When an O vacancy near the interface of SiO2 on the polar faces of Al0.25Ga0.75N (2.7 Å into the amorphous SiO2 from interface 2, the N face, (000-1), of Al0.25Ga0.75N against SiO2, at a site bonded to 2 Si) is calculated with TASK (remark: one site in one model; includes a wider rearrangement of the stack; not converged with the cell's size; the same calculation in HSE06 missed its lab check), the transition level above valence band of Al0.25Ga0.75N (+2/0) is 3.02 eV.
We ran r2SCAN meta-GGA on a Ga vacancy with added H near the interface of Si3N4 on the polar faces of Al0.25Ga0.75N (3.2 Å into the Al0.25Ga0.75N from interface 1, the metal face, (0001), of Al0.25Ga0.75N against Si3N4) (remark: one site in one model; the defect moves or rebonds away from this site; includes a wider rearrangement of the stack; a broken-symmetry spin state; the same calculation in HSE06 missed its lab check) and found that its transition level above valence band of Al0.25Ga0.75N (+4/+1) is 0.48 eV.
When near-interface V_Ga, fully strained (pseudomorphic) Al0.25Ga0.75N on GaN(0001) (interface 2: N-polar GaN(000-1) in contact with Al0.25Ga0.75N, site 6.1 Å into Al0.25Ga0.75N with 4 N neighbours) is calculated with HSE06 hybrid DFT (remark: one site in one model; this method missed its lab check), the transition level above valence band of Al0.25Ga0.75N (-1/-2) is 1.93 eV, the transition level below conduction band of Al0.25Ga0.75N (-1/-2) is 1.78 eV, the transition level above valence band of GaN (-2/-3) is 2.09 eV, the transition level below conduction band of GaN (-2/-3) is 1.12 eV, the transition level above valence band of Al0.25Ga0.75N (-2/-3) is 2.35 eV and the transition level below conduction band of Al0.25Ga0.75N (-2/-3) is 1.36 eV.
We ran HSE06 hybrid DFT on an Al vacancy near the interface of Al2O3 on Al0.25Ga0.75N(0001) (4.1 Å into the Al0.25Ga0.75N from interface 2, the N face, (000-1), of Al0.25Ga0.75N against Al2O3, at a site bonded to 4 N) (remark: one site in one model; a metastable level; a broken-symmetry spin state; this method missed its lab check) and found that its transition level above valence band of Al0.25Ga0.75N (+1/0) is 0.88 eV, its transition level below conduction band of Al0.25Ga0.75N (+1/0) is 2.83 eV, its transition level above valence band of amorphous Al2O3 (+1/0) is 1.92 eV and its transition level below conduction band of amorphous Al2O3 (+1/0) is 3.51 eV.